Computed values

PBE+D4 predicts that Al7GaTe3Se3S2 [Pm] has an average electron effective mass of 0.57 m_0.
DFT (PBEsol) gives Cs2TiCl3Br3 [R3m] an average electron effective mass of 2.25 m_0.
DFT (PBE) gives MgZnHf2O6 [R3] an average electron effective mass of 0.45 m_0.
DFT (PBEsol) predicts that Sb3Al3P2As4 [Cm] (remark: doubtful: the gap is so narrow that the bands may be inverted) has an average electron effective mass of 0.20 m_0.
rev-vdW-DF2 gives a 2D slab of ordered MoS1.5Te0.5 [Cm] (2 monolayers) an average electron effective mass of 0.59 m_0.
DFT (PBEsol) gives KH2OBr2Cl [Pc] an average electron effective mass of 1.77 m_0.
DFT (PBEsol) gives ordered In1.5Al0.5S3 [R3] an average electron effective mass of 0.10 m_0.
r2SCAN meta-GGA gives YSc2InAlN5 [Imm2] an average electron effective mass of 0.35 m_0.
WC predicts that zinc-blende MgTe has an average electron effective mass of 0.16 m_0.
r2SCAN meta-GGA predicts that La2LuScO6 [P3m1] has an average electron effective mass of 1.29 m_0.
DFT (PBEsol) predicts that K2SnO3 [Pnma] has an average electron effective mass of 0.41 m_0.
WC predicts that Ge2SeTe [Cm] (remark: doubtful) has an average electron effective mass of 0.21 m_0.